Computed values

Q: What does GAM give for orthorhombic In3AlAs2Sb2 (space group #25) (ε_[010] = +3%, uniaxial)?
A: The frequency of the lowest Γ-point optical mode (negative values denote imaginary frequencies) is 41.68 cm⁻¹.

Q: What does PBEsol give for cubic RbLiHgTe (space group #216)?
A: The formation energy is -0.6 eV/atom.

Q: What does PET-OMAD-S (machine-learned potential) give for trigonal CsKRb2Te2 (space group #164)?
A: The frequency of the lowest Γ-point optical mode (negative values denote imaginary frequencies) is 42.24 cm⁻¹.

Q: What does HSE06 give for Ta3NbMo2C6 (space group P3m1)?
A: The theoretical band gap E_g is 0.0 eV.

Q: What does PBEsol+U give for tetragonal Na2InGaTe4 (space group #82) (8 GPa)?
A: The cell volume per atom is 26 Å3/atom.

Q: What does PET-OMAD-S (machine-learned potential) give for CaPdCu4 (space group F-43m)?
A: The bulk elastic modulus is 110 GPa.

Task: estimate the HSE06 result for hexagonal BaCa (space group #194) (in the unit cell of BaSr).
Answer: theoretical band gap E_g 0.0 eV

Task: estimate the PBEsol result for orthorhombic TaAgAl (space group #74).
Answer: density of electronic states g(E) within roughly 0.4 eV on either side of the Fermi level 0.557 states/eV per atom and maximum zone-centre phonon frequency ω_max of the modelled cell 476.6 cm⁻¹